We ran r²SCAN on hexagonal VSi2 (space group P6_222) (C40 structure, in tension along [0001], other stresses relaxed) (remark: run without spin, though a magnetic state lies lower at the highest stress) and found that its shortest Si-Si distance (among the unstrained crystal's neighbours, at the highest stress) is 2.52 Å, its longest Si-Si distance (among the unstrained crystal's neighbours, at the highest stress) is 2.83 Å, its shortest V-Si distance (among the unstrained crystal's neighbours, at the highest stress) is 2.54 Å and its longest V-Si distance (among the unstrained crystal's neighbours, at the highest stress) is 2.84 Å.